Simulation summary

Calculations on the (010) surface of ordered Si₀.₅Ge₀.₅ in Cm (5.9 Å film, hydrogen-capped) with GGA-PBEsol yield an ionization energy of 4.7 eV.

Calculations on an atomically thin sheet of SiS₂ in P4₂/nmc (4 layers) with DFT-LDA yield an ionization energy of 5.7 eV.

With DFT-LDA, we obtain for the (110) surface of ordered Sn₀.₅Ge₀.₅O₂ in I4₁md (4.6 Å film) an ionization energy of 8.5 eV.

Calculations on the (110) surface of AlSb in F-43m (13.2 Å film) with DFT-LDA yield an ionization energy of 5.0 eV. Experiment gives it an ionisation energy of 5.22 eV (single crystal, (110) face, 2e+17 carriers per cm³, 300 K, p-type, photoemission threshold).

With PBE+D3(BJ), we obtain for a neutral O vacancy (V(O)) (site 3 of 3) in a sheet of H₂Al₂SO₃ (32-atom cell) (remark: doubtful) an ionization energy of 3.0 eV.

Calculations on the (100) surface of ordered CdS₀.₆Se₀.₄ in I4̄m2 (8.4 Å film) with GGA-PBEsol yield an ionization energy of 5.8 eV.

With rev-vdW-DF2, we obtain for an atomically thin sheet of GeBi₂Te₄ in R3̄m (2 layers) an ionization energy of 5.0 eV.

With AM05, we obtain for the (10-10) surface of Al6As5P in P31m (6.0 Å film) an ionization energy of 5.4 eV.

Calculations on the (010) surface of CuGaSSe in Cc (3.9 Å film) with r²SCAN yield an ionization energy of 5.8 eV.

Calculations on the (100) surface of lithium phosphide LiP₅ in Pna2₁ (5.3 Å film) with HSE yield an ionization energy of 5.0 eV.

Calculations on the (001) surface of OsSe2 in Pa-3 (8.9 Å film) with PW91 yield an ionization energy of 4.8 eV.

With DFT-LDA, we obtain for the (001) surface of rock-salt RbCl in Fm3̄m (6.7 Å film) an ionization energy of 6.2 eV.

With PBE+D2, we obtain for a sheet of GaGeTe in R-3m (2 layers) an ionization energy of 4.7 eV.

With r2SCAN+D3(BJ)-ATM, we obtain for the (112̄0) surface of ordered Ge₀.₅SiSn₀.₅C in P3m1 (5.3 Å film) an ionization energy of 4.7 eV.

With GGA-PBEsol, we obtain for the (100) surface of tungsten titanium oxide WTiO₄ in Imm2 (8.0 Å film) an ionization energy of 3.5 eV.

With HSEsol, we obtain for the (101̄0) surface of hexagonal H₄NF (11.3 Å film) an ionization energy of 8.1 eV.

With PBE+rVV10L, we obtain for the (001) surface of NaCl-type TlBr (16.9 Å film) an ionization energy of 5.4 eV.

Calculations on an atomically thin sheet of HfPtS₂Se₂ in Pm (1 layer) with DFT-LDA (remark: doubtful) yield an ionization energy of 5.5 eV.

With HSE, we obtain for the (11-20) surface of Na3Cl2Br in P-6m2 (4.0 Å film) an ionization energy of 7.9 eV.

Calculations on the (001) surface of MgO in Fm-3m (6.4 Å film) with vdW-DF yield an ionization energy of 5.2 eV. Experiment gives MgO (Fm-3m) an ionisation energy of 6.7 eV (MIES).

With GGA-PBE, we obtain for an atomically thin sheet of 1T-HfSe₂ (3 layers) an ionization energy of 5.4 eV.

Calculations on the (0001) surface of hexagonal Na₃Bi in P6₃/mmc (14.4 Å film) with DFT-LDA yield an ionization energy of 3.0 eV.

With HSE06@PBE, we obtain for a sheet of PbZrBr6 in P312 (2 layers) an ionization energy of 7.5 eV.

Calculations on the (001) surface of indium iodide InI in Cmcm (14.1 Å film) with SCAN yield an ionization energy of 5.3 eV.